Formula; System; Method; Remark; Result
initially adsorbate-free W(110) slab with H added at an areal density of 10.6 nm⁻²; recoil ejection of H from the surface, topmost H, bonded to 3 W atoms of the slab, initial velocity along the outward normal, 0.85 nm² supercell, T = 0 K; r2SCAN molecular dynamics; not checked against measurements; "estimated residual outward kinetic energy of H after escape, for a recoil energy of 3.454 eV 0.09 eV; estimated residual outward kinetic energy of H after escape, for a recoil energy of 4.839 eV 1.53 eV"
initially bare Mo(110), then modified (added H: 1.2 per nm²); recoil ejection of H from the surface, kick along the outward normal to the H atom, which has 3 H-Mo bonds to the surface and is outermost, 0.84 nm² cell at 0 K; r2SCAN molecular dynamics; not checked against measurements; "estimated residual outward kinetic energy of H after escape, for a recoil energy of 3.258 eV 0.08 eV; estimated residual outward kinetic energy of H after escape, for a recoil energy of 4.71 eV 1.55 eV"